Calculated properties

With r2SCAN shifted to the HSE06 gap, we obtain for Cr2H12Ra3 (#164) an ordinary index no at 589 nm (E ⊥ c) of 1.93 and a nc(589 nm) of 1.91.
With r2SCAN+rVV10, we obtain for Re3Se4Cl (P-1) a hole DOS effective mass of 1.3 m0, an effective density of states in the valence band at 300 K of 3.6e+19 cm^-3 and an energy offset between the first and second valence bands of 0.03 eV.
With r2SCAN, we obtain for KSbF5 (Cm) a volume of 17.5 A^3/atom.
With r2SCAN, we obtain for semi-Heusler CuMnSb a PDOS(EF) of manganese 3d orbitals per eV per atom of Mn of 0.072, a PDOS(EF) of copper 3d orbitals per eV per atom of Cu of 0.028, a PDOS(EF) of antimony 5s orbitals per eV per atom of Sb of 0.010 and a PDOS(EF) of antimony 5p orbitals per eV per atom of Sb of 0.085.
With r2SCAN+U, we obtain for K2LiNpBr6 (P21/c) a computed min. direct gap of 2.82 eV and a computed fundamental gap including spin–orbit effects of 2.67 eV.
Calculations on AlBr3NS (#14) with r2SCAN+rVV10 yield a stiffness coefficient c44 of 8.6 GPa, a stiffness coefficient c55 of 9.2 GPa, a stiffness coefficient c66 of 7.5 GPa, a stiffness coefficient c15 of -2.6 GPa, a stiffness coefficient c25 of -2.9 GPa and a stiffness coefficient c35 of -1.5 GPa.
With r2SCAN+U, we obtain for Rb2LiCeI6 (Fm-3m) a highest ν_NQR(I) of 57.0 MHz.
Calculations on Al8La3Ti (#160) with r2SCAN (remark: metallic, and in good metals electrons carry most of the heat) yield a Pugh's ductility index (B/G) of 1.65, a longitudinal sound velocity of 5.46 km/s, a transverse elastic wave velocity vt of 3.16 km/s, a vm of 3.51 km/s, a θD of 378 K and an amorphous limit of the lattice thermal conductivity of 0.86 W m⁻¹ K⁻¹.
Calculations on C7H10F6O3 (#4) with r2SCAN+rVV10 yield an electron effective mass of 1.50 m0.
Calculations on DyRu2SiC (Cmcm) with r2SCAN yield an ε″ (interband, 3 eV) of 16 and an ε″ (interband, 5 eV) of 8.6.
With r2SCAN+rVV10, we obtain for FrGaS2 (#15) an n-type DOS effective mass of 0.31 m0, a conduction band effective density of states Nc at 300 K of 4.4e+18 cm^-3, a ΔE to next CB of 0.41 eV, a hole mass of 3.0 m0, a hole DOS effective mass of 5.2 m0 and an effective density of states in the valence band at 300 K of 2.9e+20 cm^-3.
Calculations on AgF6IrPd (#102) with r2SCAN yield a magnitude of the spin contribution to the palladium magnetic moment in the presence of SOC of 1.27 μB.
With r2SCAN, we obtain for LiNiZnGa (F-43m) a computed band gap Eg of 0.00 eV.
Calculations on Pd2RuSe2 (#72) with r2SCAN yield a volume of 17.0 A^3/atom.
With r2SCAN, we obtain for Ba2HfMnSe5 (#36) an average spin moment per Mn atom including induced moments of 4.93 μB.
With r2SCAN with spin–orbit coupling, we obtain for Cr3Mn5 (#65) a spin magnetisation of 0.13 T.
With r2SCAN, we obtain for GaMn2V (#225) a plasma frequency ωp of 4.33 eV, an rms Fermi velocity ⟨v_F²⟩^(1/2) of 4.51 ×10⁵ m/s, a resistivity–mean free path product (ρλ) of 12.9 ×10⁻¹⁶ Ω m² and a current spin polarization of 59 %.
Calculations on C18H22NiO14 (#2) with r2SCAN+rVV10 yield a computed band gap Eg of 3.09 eV.
With r2SCAN, we obtain for Zr4Zn3In (P4/mmm) a ρλ along the worst axis of 75.4 ×10⁻¹⁶ Ω m².
With r2SCAN, we obtain for F6GaLi3 (#33) a G-modulus of 34.6 GPa, a Young's modulus of 87.9 GPa, a Poisson ratio (ν) of 0.27, a calculated density of 3.46 g/cm³, a bulk modulus B of 62.8 GPa and a universal anisotropy factor AU of 0.17.
With r2SCAN, we obtain for NiRu2Y4 (#166) a width of the energy range where the principal components of Re ε differ in sign of 0.00 eV and an average interband contribution to Im(ε) in the 800–2500 nm range of 42.
With r2SCAN+rVV10, we obtain for AlCdSbSe (#160) an E_f of -0.51 eV per atom.
With r2SCAN, we obtain for CaLaRu2Sn2 (#99) an unscreened free-electron (Drude) plasma energy of 2.38 eV, a smallest principal value of unscreened ħω_p of 1.97 eV, a lowest plasmon energy of 12.56 eV, a solar absorptance αs (opaque) of 51 %, a visible light transmittance of a 10 nm film of 29 % and a width of the energy range where the principal components of Re ε differ in sign of 0.00 eV.
Calculations on Tm5Si3C (P63/mcm) with r2SCAN yield an ε1 at 633 nm of 6.5 and an ε2 at 633 nm of 13.
Calculations on AmO8P2Rb3 (#164) with r2SCAN shifted to the HSE06 gap yield an ordinary index no at 589 nm (E ⊥ c) of 1.62 and a nc(589 nm) of 1.61.
Calculations on AgCdO5Pu (#15) with r2SCAN+U yield a ⟨q_Bader⟩(Ag) of 0.75 e, a ⟨q_Bader⟩(Cd) of 1.34 e, a ⟨q_Bader⟩(Pu) of 2.76 e and a ⟨q_Bader⟩(O) of -0.97 e.
Calculations on Pd9SbTi2 (#123) with r2SCAN yield a plasma frequency ωp of 2.41 eV, an rms Fermi velocity ⟨v_F²⟩^(1/2) of 2.91 ×10⁵ m/s, a resistivity–mean free path product (ρλ) of 27.6 ×10⁻¹⁶ Ω m², a ħω_p,min of 1.82 eV, a Drude plasma energy (maximum over directions) of 2.66 eV and a product of resistivity and electron mean free path along the most favourable axis of 22.6 ×10⁻¹⁶ Ω m².
With r2SCAN, we obtain for AlNNd2O3 (#107) a magnitude of the N quadrupole coupling constant of 0.678 MHz and a highest ν_NQR(N) of 0.509 MHz.
With r2SCAN, we obtain for Ag3Mg3Rh2 (#189) a N(EF) of 0.32 per eV per atom.
Calculations on AuLa4Rh3 (#25) with r2SCAN yield an Au 5d orbital occupancy per atom of 9.5 and an EF-referenced center of mass of the occupied Au 5d partial DOS of -5.30 eV.
With r2SCAN, we obtain for Cr2Rh9W (#160) (remark: metallic, and in good metals electrons carry most of the heat) a Pugh's ductility index (B/G) of 1.88, a longitudinal sound velocity of 6.00 km/s, a transverse elastic wave velocity vt of 3.35 km/s, a vm of 3.73 km/s, a θD of 463 K and an amorphous limit of the lattice thermal conductivity of 1.2 W m⁻¹ K⁻¹.
Calculations on BeSe2Zn (#31) with r2SCAN yield a G-modulus of 39.6 GPa, a Young's modulus of 100 GPa, a Poisson ratio (ν) of 0.27, a calculated density of 4.85 g/cm³, a bulk modulus B of 71.0 GPa and a universal anisotropy factor AU of 0.19.